First-principles data

r2SCAN on HSE06 geometries gives the Ca_Ga–Fe_Ga center in wurtzite gallium nitride (space group No. 186) (charge -1, spin 5/2, about Cs symmetry, nucleus: Fe with 4 N at 1.89 to 2.00 Å, part of the defect and with the most spin) a Voronoi spin population of the atom of 3.950 electrons.